Calculated properties

1. Ta in place of one Ti atom 4.5 Å below the Si-terminated C49-TiSi2(021) surface, axes a < c < b: BEEF-vdW on rescaled rev-vdW-DF2 geometries (remark: the same calculation in rev-vdW-DF2 missed its lab check on pure metals; the real surface would probably be partly covered by its own adatoms) substitution energy E_sub (Ta on the Ti site, elemental solid reference states) 0.55 eV
2. Mg in place of one N atom 2.4 Å below the N-terminated ε-TaN(10-11) surface, Mg relaxes off the site: r2SCAN+rVV10 on rescaled rev-vdW-DF2 geometries (remark: the same calculation in rev-vdW-DF2 missed its lab check on pure metals; metastable, as the impurity lies over 1 eV lower away from the site) defect formation energy of substitutional Mg at N site, referenced to elemental solid Mg and gaseous NH3 minus 3/2 H2 8.56 eV
3. Ni/Si-terminated NiSi(010) with one Si atom in the outermost plane replaced by Zn, axes chosen so that b < a < c: rev-vdW-DF2 (remark: this method missed its lab check on pure metals) substitution energy E_sub (Zn on the Si site, elemental solid reference states) 0.19 eV, energy of the impurity at this site relative to the same kind of site 5.0 Å deep (negative means more stable here) -0.51 eV
4. hydrogen substituting for a single rhodium atom 3.3 Å beneath the silicon-terminated (011) surface of RhSi in the MnP structure, lattice parameters b < a < c, off-centre H in the vacancy, with vacancy formation: r2SCAN+rVV10 on rescaled rev-vdW-DF2 geometries (remark: the same calculation in rev-vdW-DF2 missed its lab check on pure metals) substitution energy of H for Rh, H from gaseous ½ H2, Rh returned to solid Rh 2.93 eV